| Formula | Space group | System | Theory | Remark | Axial nickel-61 hyperfine coupling constant b (convention A∥ = a + 2b) [MHz] |
|---|---|---|---|---|---|
| HfSiO4 | I41/amd | Ni on Hf's site, charge -2, spin 1, about C2v symmetry, nucleus: Ni with 6 O at 2.07 to 2.20 Å, part of the defect and with the most spin | DD-PBE0 on HSE06 geometries | transition-metal guests' couplings missed their lab check; the orbital term is left out, and may be large | 4.94 |
| rutile TiO2 | P42/mnm | Ni on Ti's site, charge -2, spin 1, about D2h symmetry, nucleus: Ni with 6 O at 2.04 to 2.05 Å, part of the defect and with the most spin | DD-PBE0 on HSE06 geometries | transition-metal guests' couplings missed their lab check; the orbital term is left out, and may be large | -4.65 |
| C | Fd-3m | Ni at a substitutional site, charge -2, spin 1, about C3v symmetry, nucleus: Ni with 4 C at 1.77 to 1.78 Å, part of the defect and with the most spin | PBEsol on HSE06 geometries | transition-metal guests' couplings missed their lab check; the orbital term is left out, and may be large | 24.1 |